- ZrZnI<sub>6</sub> (R3): LDA (remark: doubtful: it includes the strain energy of another functional's geometry) formation energy -1.11 eV per atom
- alpha-quartz SiO<sub>2</sub>, at 4 GPa: HSEsol calculated band gap 7.95 eV [expt.: SiO2 (quartz, P3121) at ambient pressure: band gap = 9.0 eV (approximate)]
- alpha-B (R-3m), [1-100], [0001] shear strain component = +3.6%: PBE0@PBE calculated band gap 2.41 eV [expt.: unstrained B (phase not stated): band gap = 1.5 eV (300 K)]
- VCoSi (Pnma), +3% biaxial strain in the (001) plane: PW91 (remark: doubtful: the average over energy may be far from the value at the Fermi level itself, and can even change the other way) density of states within about 0.4 eV of the Fermi level 0.805 states/eV per atom
- zinc blende CuBr: GGA-PBEsol lattice constant a 5.581 Å, density 5.481 g/cm³, mean distance to the nearest neighbour 2.417 Å, shortest distance from Br to its first shell of neighbours 2.417 Å, longest distance from Br to its first shell of neighbours 2.417 Å [expt.: a = 5.69 Å (γ, cubic), density = 5.1 g/cm³]
- ZrHfCl<sub>8</sub> (P2), +1.5% (001) biaxial strain: PBE+D3(BJ) longest distance from Zr to its first shell of neighbours 2.682 Å, strain normal to the (001) plane -0.552 %
- Zn8S5Se3 (P3m1), +1% biaxial strain in the (0001) plane: GGA-PBEsol volume 20.7 Å³ per atom
- AlBN2 (P3m1), at 2 GPa: LDA static dielectric constant 9.9
- MoLa<sub>2</sub>N<sub>2</sub>O<sub>2</sub> (P-6m2): WC (remark: doubtful) spin polarisation near the Fermi level -24.78 %
- TiZrPb<sub>2</sub>O<sub>6</sub> (P4mm): GGA-PBEsol density 7.968 g/cm³, mean distance to the nearest neighbour 2.035 Å, lattice constant a 5.629 Å, lattice constant c 4.272 Å, shortest distance from Pb to another atom 2.517 Å
- TiZrHf<sub>2</sub>O<sub>8</sub> (C222): r²SCAN (remark: without LO-TO splitting) highest zone-center phonon frequency 836 cm⁻¹
- HfVRe (Imma), +3% shear strain between [001] and [100]: GGA-PBEsol mean distance to the nearest neighbour 2.701 Å, shortest distance from V to its first shell of neighbours 2.552 Å, longest distance from V to its first shell of neighbours 2.607 Å
- Sb<sub>2</sub>Se<sub>3</sub> (P6<sub>1</sub>): HSE06@PBE calculated band gap 1.28 eV [expt.: Sb2Se3 (phase not stated): band gap = 1.2 eV (direct, approximate)]
- VNb<sub>4</sub>N<sub>5</sub> (P-6m2): PET-OMat-S (machine-learned potential) bulk modulus 315 GPa
- ordered GeS0.25Te0.25Se0.5 (Pm), (001) plane strained biaxially by -1.5%: GGA-PBEsol mean electron effective mass 0.25 electron masses
- Mg2GaVP4 (I-4): PET-OMAD-S (machine-learned potential) shear modulus (Hill average) 17.10 GPa, Young's modulus (Hill average) 47.30 GPa, elastic constant C11 89.35 GPa, elastic constant C12 60.27 GPa, elastic constant C13 57.86 GPa, elastic constant C33 79.41 GPa